Simulation summary

[GGA-PBEsol] PdPt5Sn8 (space group P2/m): ΔHf = -0.54 eV per atom
[r²SCAN] Cu3AgHg2Si2S8 (space group P1): ΔHf = -0.48 eV per atom
[GGA-PBEsol] Ta3NbP4 (space group Imm2): ΔHf = -1.05 eV per atom
[HSE] TaRuAu (space group I4mm) (remark: doubtful: it includes the strain energy of another functional's geometry): ΔHf = -0.30 eV per atom
[GGA-PBEsol] LaPt4Au8 (space group I4/mmm): ΔHf = -0.26 eV per atom
[HSE06+D3(BJ)] Mo3Re2S10 (space group Cm), two-dimensional structure, 1L (remark: doubtful: it includes the strain energy of another functional's geometry): ΔHf = -0.69 eV per atom
[HSE] InAl4As3Sb2 (space group C2): ΔHf = -0.44 eV per atom
[HSE] In2Al3GaP4As2 (space group C2): ΔHf = -0.52 eV per atom